Simulation summary

| Formula | Space group | Case | Functional | Remark | Result |
|---|---|---|---|---|---|
| alpha-quartz SiO2 | P3221 | Os(Si), charge +2, spin 1, about C2 symmetry, nucleus: Os with 4 O at 1.77 to 1.78 Å, part of the defect and with the most spin | HSE06 | the ground state is unsure | Voronoi spin population of the atom 1.110 electrons; s-orbital spin population in the atom's PAW sphere 0.054 electrons; p-projected spin magnetization within the atom's PAW sphere 0.001 electrons; d-orbital spin population in the atom's PAW sphere 1.140 electrons; f component of the site's PAW-sphere spin magnetisation -0.013 electrons |
| B adatom on Ir(100) | - | - | transition-state theory on RPBE with r2SCAN+rVV10's prefactor | the same calculation in r2SCAN+rVV10 missed its lab check on barriers | jump rate per path along the easiest diffusion direction at 25 °C 1.2e-15 s⁻¹; jump rate per path along the easiest diffusion direction at 100 °C 4.9e-10 s⁻¹; jump rate per path along the easiest diffusion direction at 250 °C 0.0012 s⁻¹; jump rate per path along the easiest diffusion direction at 400 °C 4.2 s⁻¹ |
| Ge-I | - | H(i)–Si(Ge) complex, spin magnetic moments of 0 and 1 μB in charge states +1 and 0, respectively | DD-r2SCAN | one charge is never the lowest (negative U) | configuration coordinate displacement ΔQ for the +1/0 transition 1.07 amu^½ Å; maximum ionic displacement between the +1 and 0 charge states 0.05 Å |
| reaction HCl* → Cl* + H* on Al/Cu-terminated η2-CuAl(001) (axes b < c < a) | - | - | RPBE//rev-vdW-DF2 | not checked against measurements | reaction energy E_rxn, non-interacting separate adsorbates -1.66 eV |
| aqueous Si-Cl bond breaking on post-halogen-etch Si (Si(SiH3)3-Cl cluster) with H3PO4 as the attacking species | - | 3 added explicit waters, c(etchant) = 1 mol/L, along the associative path | PBE0-D3(BJ)/SMD//B3LYP-D4 | this method missed its lab check; no saddle was found, so a constrained structure stands in for it | Gibbs free energy of TS2 (Si–Cl bond cleavage) relative to the separated reactants at 25 °C 49.1 kJ/mol |
| the transition state of the gas-phase ligand exchange SiBr4 + SiH2I2 → SiBr3I + SiH2BrI | - | singlet path | ωB97X-D3(BJ) | - | d(Si–Br) of the breaking bond 2.78 Å; MBO(Si–Br) for the breaking bond 0.43; d(Si–I) of the breaking bond 2.54 Å; MBO(Si–I) for the breaking bond 0.82; interatomic distance R(Si-I) of the incipient bond 2.51 Å; BO_Mayer(Si–I) of the forming bond 0.92 |
| third transition state in the aqueous cleavage of the Si-Si bond of SiF3-Si(SiH3)2GeH3 (a cluster model of SiGe) by OH⁻ | - | 3 further explicit waters, etchant at 1 mol/L, associative path; at this point: Si-Si breaks | B3LYP-D4/C-PCM | - | silicon–silicon separation along the bond to the leaving group 3.280 Å; abs(ν_imag) 52 cm⁻¹ |
| substrate-free Hf0.5Zr0.5O2 film 6 cation layers thick, cut parallel to the (001) plane of the antipolar Pbca crystal | - | indexed on a 10.0 × 5.2 × 5.1 Å cell, Hf and Zr in alternate planes, bare, doped with 1 Ge for Hf per 53 Å² cell, dopants in the outermost cation layer | PBEsol on r2SCAN+rVV10 geometries | not checked against measurements | energy to incorporate germanium from rutile-structured GeO2 while expelling monoclinic HfO2 -0.288 eV per Ge; Δ(E_vac,near − E_vac,far) on doping (faces near to and far from the dopants) 0.21 eV |
| fluorinated (-111) facet of m-HfO2 carrying 18.3 F per square nanometre | - | reaction Hf(NMe3)* + NMe3(g) → Hf(NMe3)2* at a top Hf atom (originally bonded to 6 F; already out on the surface, 6.3 Å from its lattice site), for a reconstructed variant of the surface, lateral cell area 1.31 nm² | HSE06-D3(BJ)//r2SCAN+rVV10 | not checked against measurements; includes a rearrangement of the surface; the surface has many rebuilt forms, and lower ones may exist; the surface is metastable, as it has a lower form | ligand uptake energy (negative = exothermic) -1.27 eV |
| α-AlF3(01-12), six-coordinated site | - | reaction Al(NMe2)2* + F* + Ga(NMe2)3(g) → Al(NMe2)3* + GaF(NMe2)2(g) at a top Al atom (originally bonded to 6 F), periodic surface cell, 1.92 nm² in area | RPBE//r2SCAN+rVV10 | not checked against measurements; a state may be metastable | ligand uptake energy (negative = exothermic) -0.21 eV |
| polar orthorhombic Hf0.5Zr0.5O2(111) thin film (space group Pca2_1) with iridium (111) top and bottom electrodes shorted together | - | 6 cation planes thick, ordered alloy, fcc Ir strained to fit the film, abrupt single-domain model, polarization counted from cubic fluorite, polarized from bottom to top, with one O vacancy just above cation plane 5 from the bottom (by its place in the cubic fluorite), on a site that is threefold in the bulk, one per 45 Å², neutral cell | RPBE on r2SCAN+rVV10 geometries | not checked against measurements; the vacancy moved to another sort of site, and these values are for that one | uncorrected vacancy formation energy referenced to O2 at 0 K 2.72 eV |
| amorphous In-Ga mixed oxide with a molar In-to-Ga ratio of 1:5 | - | O atom (bonded to 2 In and 2 Ga; 2.61 Å from the defect) at an O vacancy holding one H (charge -1; as H on metal; the missing O was bonded to 4 Ga; nearest metals Ga at 1.4 Å, Ga at 1.8 Å, Ga at 2.3 Å, Ga at 2.5 Å and Ga at 3.3 Å) | LAK on r2SCAN geometries | such values missed their lab check; a learned potential made the glass; it may ionize in a larger cell; metals trap two of the electrons, and in HSE06 such forms are almost never as stable as charge +1 | oxygen-17 quadrupolar coupling C_Q 2.67 MHz |